Simulation summary

Task: estimate the rev-vdW-DF2 result for the surface reaction MoO2NBr(ads) + H(ads) → MoO2N(ads) + HBr(ads) on Mo/N-terminated β-Mo2N(001) (remark: this method puts whole depositions too far uphill).
Answer: energy change of the surface reaction, each species adsorbed on its own 1.83 eV

Q: What does optB88-vdW//rev-vdW-DF2 give for the surface reaction Al(CH3)I_ads → AlI_ads + CH3_ads over Mo(111) (remark: this method puts whole depositions too far uphill)?
A: The energy change of the surface reaction, each species adsorbed on its own is -0.07 eV.

Task: estimate the optB88-vdW//r²SCAN+rVV10 result for the reaction Hf(MeCp)2Me(OMe) → Hf(MeCp)2(OMe)* + Me* (Hf(MeCp)2Me(OMe) = methoxo(methyl)bis(methylcyclopentadienyl)hafnium) at a full inhibitor layer of acetylacetone (enol) (bound by Hacac → C5H7O2* + ½ H2; 2.7 per nm²) on bare W(110) (1.48 nm² cell) (remark: not checked against measurements; the inhibitors move aside, over an unknown barrier).
Answer: energy of the adsorbed products relative to the separated reactants 0.76 eV

Q: What does optB88-vdW//rev-vdW-DF2 give for the reaction Al(N(CH3)2)* → Al* + N(CH3)2* on Al-terminated θ-CuAl2(001) (remark: this method puts whole depositions too far uphill)?
A: The energy change of the surface reaction, each species adsorbed on its own is -0.03 eV.

Q: What does r²SCAN+rVV10//rev-vdW-DF2 give for the reaction Ti(CH3CH(CH2)CH3)Cl3* → Ti(CH3C(CH2)CH3)Cl3* + H* on Al-terminated γ-TiAl(110) (remark: this method puts whole depositions too far uphill; the slab's lower magnetic state isn't used)?
A: The energy change of the surface reaction, each species adsorbed on its own is 0.20 eV.

Task: estimate the ωB97M-V//r²SCAN+rVV10 result for the reaction O-[C3H9Si]* + Mo(NtBu)2(NMe2)2 → O-Mo(NtBu)2(NMe2)* + [C3H9Si]NMe2 (Mo(NtBu)2(NMe2)2 = bis(tert-butylimido)bis(dimethylamido)molybdenum) at a full inhibitor layer of (dimethylamino)trimethylsilane (bound by SiMe3(NMe2) + H* → SiC3H9* + C2H7N; 2.8 per nm²), less one molecule per cell, on amorphous SiO2 with 4.1 OH/nm² (1.45 nm² cell) (remark: not checked against measurements; one patch of a glass that a learned potential made; the slab has a lower form).
Answer: energy of the adsorbed products relative to the separated reactants 0.55 eV and reaction energy including product desorption, relative to the separated reactants 0.27 eV

Q: What does optB88-vdW//rev-vdW-DF2 give for the reaction SiF2N(CH3)2* → N(CH3)2* + SiF2* on Si-terminated MnP-type RhSi(011) (axes b < a < c) (remark: not checked against measurements)?
A: The energy change of the surface reaction, each species adsorbed on its own is 0.42 eV.

Q: What does RPBE//rev-vdW-DF2 give for AlHCl_ads → AlCl_ads + H_ads on aluminum-terminated Al3Ti(110) (remark: this method puts whole depositions too far uphill)?
A: The energy change of the surface reaction, each species adsorbed on its own is 0.12 eV.

Task: estimate the rev-vdW-DF2 result for the TaF5 + AlI2 → TaF4 + AlFI2 reaction with all species adsorbed on Al-terminated Al3Ta(110) (remark: this method puts whole depositions too far uphill).
Answer: energy change of the surface reaction, each species adsorbed on its own -0.78 eV

Q: What does RPBE//rev-vdW-DF2 give for the decomposition of adsorbed Al(acac)(N(CH3)2)2 to adsorbed Al(N(CH3)2)2 and adsorbed acetylacetonate on the Al/Rh-terminated (110) surface of RhAl (acac: acetylacetonate) (remark: this method puts whole depositions too far uphill)?
A: The energy change of the surface reaction, each species adsorbed on its own is 0.09 eV.

Task: estimate the optB88-vdW//r²SCAN+rVV10 result for the reaction O-H* + MoCl5 → O-MoCl4* + HCl at a full inhibitor layer of (dimethylamino)trimethylsilane (bound by SiMe3(NMe2) + H* → SiC3H9* + C2H7N; 2.5 per nm²), less one molecule per cell, on amorphous Si2N2O with 1.7 NH2, 3.4 OH and 3.4 NH per nm² (1.18 nm² cell) (remark: not checked against measurements; its edge-sharing tetrahedra may be unusually reactive; one patch of a glass that a learned potential made; the slab has a lower form).
Answer: energy of the adsorbed products relative to the separated reactants -1.48 eV and reaction energy including product desorption, relative to the separated reactants -1.02 eV

Q: What does optB88-vdW//rev-vdW-DF2 give for the elementary step CHNH2* → CHNH* + H* on the Si-terminated (210) surface of TiSi (cell with b < c < a) (remark: not checked against measurements)?
A: The energy change of the surface reaction, each species adsorbed on its own is 0.24 eV.

Task: estimate the ωB97M-V//r²SCAN+rVV10 result for the reaction triazole → C2H2N3* + H* (by N-H scission, opening one of the surface's Si-N bonds; triazole = 1,2,4-triazole) on non-crystalline Si3N4 with 4.3 surface NH2 and 4.3 surface NH per square nanometer (1.16 nm² cell) (remark: not checked against measurements; its edge-sharing tetrahedra may be unusually reactive; one patch of a glass that a learned potential made; the slab has a lower form).
Answer: energy of the adsorbed products relative to the separated reactants -0.96 eV

Task: estimate the rev-vdW-DF2//r²SCAN+rVV10 result for the reaction EtOH → OEt* + H* (by O-H scission; EtOH = ethanol) on Cu2O(100) with 5.6 bridging OH per nm² (a model of copper's native oxide) (1.43 nm² cell) (remark: not checked against measurements).
Answer: ΔE, separated reactants → adsorbed products, annealed surface -0.68 eV

Q: What does r²SCAN+rVV10//rev-vdW-DF2 give for Cl loss from TaCl3* to give TaCl2* and Cl* on the N-terminated (10-11) facet of epsilon-TaN (remark: this method puts whole depositions too far uphill)?
A: The energy change of the surface reaction, each species adsorbed on its own is -0.54 eV.

Q: What does HSE06-D3(BJ)//r²SCAN+rVV10 give for the reaction MoOF4 → MoOF3* + F* on amorphous TiO2 with 4.1 OH/nm² (1.46 nm² cell) (remark: not checked against measurements; one patch of a glass that a learned potential made)?
A: The energy of the adsorbed products relative to the separated reactants is -1.24 eV.

Q: What does HSE06-D3(BJ)//r²SCAN+rVV10 give for the etch step *HfF5 + *O + HF(g) + HF(g) → *HfF5-F + *O-H + HF(g) (HF splitting its H-F bond over HfF5 and O, with a second HF as the proton's relay) on fluorinated monoclinic HfO2(-111), with 18.3 F per nm² (1.31 nm² cell) (remark: not checked against measurements; other bonds change too; the product isn't quite the equation's; the surface is metastable, as it has a lower form)?
A: The reaction energy at infinite separation of both reactants and products is 0.27 eV, the energy change from the separated reactants to the products as adsorbed, desorption not included is -0.14 eV and the ΔE_des of the gaseous product is 0.41 eV.

Task: estimate the optB88-vdW//rev-vdW-DF2 result for the reaction SiH2Cl2* → SiHCl2* + H* on Ni/Si-terminated NiSi(111) precovered with 1.9 acac per nm² (1.54 nm² cell, acac: acetylacetonate) (remark: not checked against measurements).
Answer: energy change of the surface reaction, each species adsorbed on its own -1.14 eV

Q: What does rev-vdW-DF2 give for the reaction Al(EtCp)* → Al* + (EtCp)* on Al/Ir-terminated IrAl(110) (remark: this method puts whole depositions too far uphill)?
A: The energy change of the surface reaction, each species adsorbed on its own is 0.46 eV.

Task: estimate the RPBE//r²SCAN+rVV10 result for the reaction IiPr → C9H15N2* + H* (by C-H scission; IiPr = 1,3-diisopropylimidazol-2-ylidene) on bare Cu(111) (1.48 nm² cell) (remark: not checked against measurements).
Answer: ΔE, separated reactants → adsorbed products, annealed surface 0.80 eV

Task: estimate the optB88-vdW//rev-vdW-DF2 result for the reaction CH2CH* → CH2* + CH* on Ir(211) (remark: not checked against measurements).
Answer: energy change of the surface reaction, each species adsorbed on its own -0.16 eV

Q: What does optB88-vdW//r²SCAN+rVV10 give for the reaction Si-H* + Mo(C6H6)2 → Si-Mo(C6H6)(C6H6·H)* on Si(100)-(2×1) with two H per dimer, one on each dimer atom (1.18 nm² cell) (remark: not checked against measurements; a structure isn't fully relaxed)?
A: The energy of the adsorbed products relative to the separated reactants is -0.46 eV.

Task: estimate the r²SCAN+rVV10 result for the reaction Al(CH3)3(g) + NH2* → NH(Al(CH3)2)* + CH4(g) (exchange with a surface group; the two bonds swap partners) at a surface Ga atom on otherwise H-covered GaN(0001) (H on three top atoms in four, a neighbouring Ga bears H, 1.05 nm² cell) (remark: not checked against measurements; other bonds change too; the surface rearranged as it relaxed).
Answer: E_rxn (separated products vs. separated reactants) -1.90 eV, E_rxn with the gaseous product still adsorbed, relative to the separated reactants -2.02 eV and energy of desorption of the gaseous product 0.12 eV

Q: What does r²SCAN+rVV10//rev-vdW-DF2 give for Al(C2H5)F* → AlF* + C2H5* on Al-terminated RuAl(100) (remark: this method puts whole depositions too far uphill)?
A: The energy change of the surface reaction, each species adsorbed on its own is 0.71 eV.

Task: estimate the RPBE//rev-vdW-DF2 result for SiH3N(C(CH3)(NCH(CH3)2))(CH(CH3)2)* dissociation on Si-terminated NiSi2(111) (forming SiH2N(C(CH3)(NCH(CH3)2))(CH(CH3)2)* + H*) (remark: not checked against measurements).
Answer: energy change of the surface reaction, each species adsorbed on its own -0.61 eV

Task: estimate the RPBE//rev-vdW-DF2 result for CH3CH2OH(ads) → CH3CH2O(ads) + H(ads) on the Ni(111) surface (remark: not checked against measurements).
Answer: energy change of the surface reaction, each species adsorbed on its own -0.35 eV

Task: estimate the optB88-vdW//r²SCAN+rVV10 result for the reaction Hf(MeCp)2Me(OMe) → Hf(MeCp)2(OMe)* + Me* (Hf(MeCp)2Me(OMe) = methoxo(methyl)bis(methylcyclopentadienyl)hafnium) at a full inhibitor layer of trimethoxy(propyl)silane (bound by Si(nPr)(OMe)3 → SiC6H15O3* + ½ H2; 1.9 per nm²) on bare Ru(0001) (1.57 nm² cell) (remark: not checked against measurements; a product has no bond to the surface, and might desorb).
Answer: energy of the adsorbed products relative to the separated reactants 0.28 eV

Task: estimate the r²SCAN+rVV10 result for the reaction [C4H9O3P]H* + Hf(NMe2)4 → [C4H9O3P]Hf(NMe2)3* + HNMe2 (Hf(NMe2)4 = tetrakis(dimethylamido)hafnium) at a full inhibitor layer of butylphosphonic acid (bound by BuPO3H2 → PC4H10O3* + ½ H2; 5.6 per nm²), less one molecule per cell, on pristine TiN(100) (1.78 nm² cell) (remark: not checked against measurements).
Answer: energy of the adsorbed products relative to the separated reactants 0.89 eV and reaction energy including product desorption, relative to the separated reactants 0.49 eV

Q: What does optB88-vdW//rev-vdW-DF2 give for the reaction TiCp2* + H* → Ti(Cp)* + CpH* on Si-terminated C54-TiSi2(111) (remark: this method puts whole depositions too far uphill)?
A: The energy change of the surface reaction, each species adsorbed on its own is -0.60 eV.

Q: What does RPBE//r²SCAN+rVV10 give for the etch step *AlH2 + *H → AlH3(g) (the Al is an adatom, and takes H from the terrace) on Al(111) with 0.9 H/nm² on the terrace (1.10 nm² cell) (remark: not checked against measurements)?
A: The ΔE_rxn (to separated products) is 0.39 eV, the energy of reaction to the adsorbed products, desorption energy not included is -0.55 eV and the ΔE_des of the gaseous product is 0.93 eV.

Q: What does HSE06-D3(BJ)//r²SCAN+rVV10 give for the reaction O-H* + MoCl5 → O-MoCl4* + HCl at a full inhibitor layer of 3-hexyne (bound by hexyne + H* → C6H11*; 2.7 per nm²) on amorphous MoO3 with 4.1 OH per nm² (a model of molybdenum's native oxide) (1.46 nm² cell) (remark: not checked against measurements; one patch of a glass that a learned potential made; the separated products may be too high)?
A: The reaction energy including product desorption, relative to the separated reactants is 0.19 eV.

Task: estimate the r²SCAN on r²SCAN+rVV10 geometries result for the reaction Si-O + H2 → Si-H + H-O of one molecule with one Si-O bond in Si28B6P4O75 model of BPSG with three B and two P for every 14 Si (mean over 3 typical bonds) (remark: the same calculation in r2SCAN+rVV10 missed its lab check on reaction energies; the glass is a bond-switching model).
Answer: energy change on reaction, starting from the free gas and the gas-free glass (negative when favoured) 1.44 eV